Computed values

PBEsol predicts that AgBSi (space group #194) has a formation energy of 0.4 eV/atom.